Simulation summary

Na2NiAlO4 (space group P2/m) by r2SCAN+U shifted to the HSE06 gap → calculated onset–gap separation (E_onset − E_gap) 0.24 eV, direct absorption onset at α = 10 μm⁻¹ 2.18 eV, optical absorption coefficient for vertical transitions at a wavelength of 589 nm 0.00 per μm, ideal solar conversion efficiency of a 0.5 micron thick PV cell without phonon-assisted absorption 17.2 %
Tl2InPaTe4 (space group P2/m) by r2SCAN+rVV10 → volume 34.2 Å³ per atom
HgVSeS (space group R3m) by r2SCAN+rVV10 → volume 20.8 Å³ per atom
Ba2(CN2)Br2 (space group C2/m) by HSE06 → calculated bandgap energy 5.05 eV
K2Tl2CdF6 (space group C2/m) by r2SCAN → V_zz(K) -1.74 ×10²¹ V/m², η_Q(K) 0.86, absolute value of the nuclear quadrupole coupling constant of potassium 2.54 MHz, highest NQR transition frequency for K 1.42 MHz, V_zz(Tl) -6.81 ×10²¹ V/m², η_Q(Tl) 0.75
CoIr2Pd (space group R-3m) by r2SCAN → 3d-projected local density of states at the Fermi level per eV per cobalt atom 1.23, 5d-projected local density of states at the Fermi level per eV per iridium atom 1.15, 4d-projected local density of states at the Fermi level per eV per palladium atom 1.09
Ba3Cu2F12 (space group Pnnm) by r2SCAN → volume 14.4 Å³ per atom
Y4Ge3 (space group I-43d) by r2SCAN → ε′(633 nm) 4.6, imaginary permittivity ε″ at 633 nm 17
Ba2Ca2BiAsO (space group I4mm) by r2SCAN+rVV10 → in-plane (ab) electron effective mass 0.16 mₑ, effective mass of electrons along the crystallographic c axis 1.3 mₑ
CaLa4Y3Te8 (space group R-3m) by r2SCAN+rVV10 → 3d-projected local density of states at the Fermi level per eV per calcium atom 0.28, 5d-projected local density of states at the Fermi level per eV per lanthanum atom 1.04, 4f-projected local density of states at the Fermi level per eV per lanthanum atom 0.23, 4d-projected local density of states at the Fermi level per eV per yttrium atom 0.84, 5s-projected local density of states at the Fermi level per eV per tellurium atom 0.005, 5p-projected local density of states at the Fermi level per eV per tellurium atom 0.075
RbV2Br6 (space group C2/m) by r2SCAN+U+rVV10 → calculated E_g (insulating spin channel) 4.60 eV
BaAuScS3 (space group P2_1/m) by HSE06 → calculated bandgap energy 0.82 eV
BaLuCuSe3 (space group Cmcm) by r2SCAN+rVV10 shifted to the HSE06 gap → calculated onset–gap separation (E_onset − E_gap) 0.81 eV, direct absorption onset at α = 10 μm⁻¹ 3.75 eV, optical absorption coefficient for vertical transitions at a wavelength of 589 nm 0.0052 per μm, ideal solar conversion efficiency of a 0.5 micron thick PV cell without phonon-assisted absorption 8.4 %
NbPt9Ga2 (space group P4/mmm) by r2SCAN → electron occupation of the 4p subshell per gallium atom 2.1, Ga 4p-band center vs. E_F (occupied states) -5.01 eV
K3Nd2ErO6 (space group C2/m) by r2SCAN → electron DOS mass m_de 1.4 mₑ, CB effective density of states at 300 K 4e+19 cm^-3, energy of the next conduction band above the lowest one 0.65 eV, effective mass of a hole (m*_h) 3.6 mₑ, valence band DOS mass 6.8 mₑ, hole effective density of states (Nv) at 300 K 4.4e+20 cm^-3
LaMg2Ag4 (space group I4/mmm) by r2SCAN → volume 20.8 Å³ per atom